First-principles data

InSiP (space group R3m) by BLYP → formation energy -0.13 eV/atom
NaAlSe2 (space group I-42d) by HSE06 → formation energy -1.19 eV/atom
Ag2 S2 Sn1 Te1 (space group No. 36) by MS0 (remark: doubtful: it includes the strain energy of another functional's geometry) → formation energy -0.17 eV/atom
Pt1 Se8 Sn1 Ti2 (space group No. 10) by r²SCAN+D3(BJ) → formation energy -0.79 eV/atom